Computed values

According to DD-r2SCAN, a complex of P on the Si site and interstitial O in alpha-quartz silica (space group P3221) (N↑ − N↓ equivalent to 0 μB at q = +1 and 1 μB at q = 0, higher-lying local minimum at q = 0) (remark: a lower electronic state was found; one vibration describes it poorly; such values missed their lab check) has a HR factor, q = +1, starting at the q = 0 geometry of 86, an effective phonon energy ħΩ in charge state +1, along the +1/0 configuration coordinate of 51 meV, a HR factor, q = 0, starting at the q = +1 geometry of 130 and an effective phonon energy ħΩ in charge state 0, along the +1/0 configuration coordinate of 43 meV.